Calculated properties

| compound | theory | remark | result |
|---|---|---|---|
| adsorbed Ni monomer on Ti(0001) stretched biaxially by 1.5% | transition-state theory on RPBE | not checked against measurements; the adatom is metastable, as it's lower once it enters or rearranges the surface; the prefactor is assumed, and may be tenfold off; only a scale, as the barrier is under 3 kT | rate per path of hopping in the easiest direction (400 °C) 1.1e+12 s⁻¹ |
| Ni/Cu(100) (single adatom, 1.5% biaxial compression) | transition-state theory on r²SCAN+rVV10 | not checked against measurements | rate per path of hopping in the easiest direction (25 °C) 94 s⁻¹; rate per path of hopping in the easiest direction (100 °C) 13000 s⁻¹; rate per path of hopping in the easiest direction (250 °C) 3.4e+06 s⁻¹; rate per path of hopping in the easiest direction (400 °C) 7.4e+07 s⁻¹ |
| Mn/Ir(111) (single adatom, 1.5% biaxial compression) | transition-state theory on RPBE with r²SCAN+rVV10's prefactor | not checked against measurements; only a scale, as the barrier is under 3 kT | rate per path of hopping in the easiest direction (400 °C) 1.5e+11 s⁻¹ |
| single palladium atom on the (100) face of molybdenum | transition-state theory on RPBE with PBEsol's prefactor | the same calculation in r2SCAN+rVV10 missed its lab check on barriers | rate per path of hopping in the easiest direction (25 °C) 420 s⁻¹; rate per path of hopping in the easiest direction (100 °C) 39000 s⁻¹; rate per path of hopping in the easiest direction (250 °C) 6.8e+06 s⁻¹; rate per path of hopping in the easiest direction (400 °C) 1.2e+08 s⁻¹ |
| Ir/Ag(111) (single adatom, 3% biaxial compression) | transition-state theory on PBEsol with r²SCAN+rVV10's prefactor | not checked against measurements; functionals disagree on its spin; only a scale, as the barrier is under 3 kT | rate per path of hopping in the easiest direction (100 °C) 7.7e+10 s⁻¹; rate per path of hopping in the easiest direction (250 °C) 1.8e+11 s⁻¹; rate per path of hopping in the easiest direction (400 °C) 2.9e+11 s⁻¹ |
| isolated Mg atom on Cl–Si(111) with one Cl bonded to every outermost Si atom | transition-state theory on rev-vdW-DF2 with r²SCAN+rVV10's prefactor | the same calculation in r2SCAN+rVV10 missed its lab check on barriers; the adatom is metastable, as it's lower once it enters or rearranges the surface | rate per path of hopping in the easiest direction (25 °C) 8e+07 s⁻¹; rate per path of hopping in the easiest direction (100 °C) 7.6e+08 s⁻¹; rate per path of hopping in the easiest direction (250 °C) 9.8e+09 s⁻¹; rate per path of hopping in the easiest direction (400 °C) 4.1e+10 s⁻¹ |
| single carbon atom on the (111) face of gold | transition-state theory on RPBE with r²SCAN+rVV10's prefactor | the same calculation in r2SCAN+rVV10 missed its lab check on barriers | rate per path of hopping in the easiest direction (25 °C) 16000 s⁻¹; rate per path of hopping in the easiest direction (100 °C) 960000 s⁻¹; rate per path of hopping in the easiest direction (250 °C) 1e+08 s⁻¹; rate per path of hopping in the easiest direction (400 °C) 1.4e+09 s⁻¹ |
| single vanadium atom on the (100) face of aluminum | transition-state theory on PBEsol with r²SCAN+rVV10's prefactor | the same calculation in r2SCAN+rVV10 missed its lab check on barriers | rate per path of hopping in the easiest direction (25 °C) 0.012 s⁻¹; rate per path of hopping in the easiest direction (100 °C) 10 s⁻¹; rate per path of hopping in the easiest direction (250 °C) 22000 s⁻¹; rate per path of hopping in the easiest direction (400 °C) 1.6e+06 s⁻¹ |
| adsorbed Mn monomer on Ta(110) stretched biaxially by 1.5% | transition-state theory on r²SCAN+rVV10 | not checked against measurements | rate per path of hopping in the easiest direction (25 °C) 6.7e+06 s⁻¹; rate per path of hopping in the easiest direction (100 °C) 8.9e+07 s⁻¹; rate per path of hopping in the easiest direction (250 °C) 1.7e+09 s⁻¹; rate per path of hopping in the easiest direction (400 °C) 8.8e+09 s⁻¹ |
| single Zr adatom on clean GaN(10$\bar{1}$0) | transition-state theory on HSE06//r²SCAN+rVV10 with r²SCAN+rVV10's prefactor | the same calculation in r2SCAN+rVV10 missed its lab check on barriers; the adatom is metastable, as it's lower once it enters or rearranges the surface; assumes that the spin changes freely along the path | rate per path of hopping in the easiest direction (25 °C) 2.1e-09 s⁻¹; rate per path of hopping in the easiest direction (100 °C) 4.7e-05 s⁻¹; rate per path of hopping in the easiest direction (250 °C) 4.3 s⁻¹; rate per path of hopping in the easiest direction (400 °C) 2400 s⁻¹ |
| single Cu adatom on single-layer WS$_{2}$ with its in-plane lattice constant expanded by 3% in both directions | transition-state theory on r²SCAN+rVV10 | this method missed its lab check on barriers | rate per path of hopping in the easiest direction (25 °C) 7e+07 s⁻¹; rate per path of hopping in the easiest direction (100 °C) 6.5e+08 s⁻¹; rate per path of hopping in the easiest direction (250 °C) 8.4e+09 s⁻¹; rate per path of hopping in the easiest direction (400 °C) 3.4e+10 s⁻¹ |
| single Sb adatom on clean InAs(110) | transition-state theory on rev-vdW-DF2 with r²SCAN+rVV10's prefactor | the same calculation in r2SCAN+rVV10 missed its lab check on barriers; the prefactor is assumed, and may be tenfold off | rate per path of hopping in the easiest direction (25 °C) 4.1e+08 s⁻¹; rate per path of hopping in the easiest direction (100 °C) 2.5e+09 s⁻¹; rate per path of hopping in the easiest direction (250 °C) 1.9e+10 s⁻¹; rate per path of hopping in the easiest direction (400 °C) 5.8e+10 s⁻¹ |